Simulation summary

| compound | space group | system | method | remark | result |
|---|---|---|---|---|---|
| In2Al3N5 | R-3m | - | DFT (PBE) | - | lattice parameter along the a axis 3.057 angstrom; unit-cell parameter c 38.00 angstrom |
| ThSi2-type BaGe2 | - | (1 1 0)-oriented surface, 8.4 Å film | DFT (PBEsol) | - | WF 3.18 eV |
| thortveitite-type Y2Si2O7 | - | (1 1 0)-oriented surface, 10.8 Å film | DFT (PBE) | - | surface energy per unit area 0.91 J/m2 |
| CuInSTe | R3m | Cd substituting for Cu, 1 in 7 | DFT (PBEsol) | - | ΔE_sub -0.06 eV |
| Ga3AsSb2 | P3m1 | neutral antimony-on-arsenic antisite defect, 24-atom cell, from the pure elements | MACE-MPA-0 (machine-learned potential) | - | formation energy E_f 0.26 eV |
| BaSrPt2As2 | P-3m1 | Ca substituting for Ba, 1 in 4 | DFT (PBEsol) | doubtful | density of electronic states g(E) within roughly 0.4 eV on either side of the Fermi level 0.500 states/eV per atom |
| Ti4AlSi3 | Pm | - | r2SCAN meta-GGA | - | E_f -0.68 eV atom⁻¹ |
| Ge6SiC | P3m1 | (11-20)-oriented surface, 3.8 Å film | DFT (PBEsol) | - | ionization potential 4.69 eV |